Calculations on an O atom (bonded to 2 In and 2 Zn; 3.79 Å from the defect) at interstitial H (charge -1; as H on metal; nearest metals Zn at 1.7 Å, In at 1.8 Å, Zn at 2.8 Å, In at 2.8 Å and Ga at 2.9 Å) in amorphous InGaZnO4 with DFT (r2SCAN) (remark: not checked against measurements; a learned potential made the glass; usually not the lowest form at this charge; without the cell's charged background, about 0.2 eV higher per unit of positive charge; with the core hole its sign may differ) yield an initial-state O 1s binding-energy shift (relative to its element's mean in the defect-free film) of -0.45 eV and an initial-state O 1s binding-energy shift (relative to the same atom without the defect) of -0.11 eV.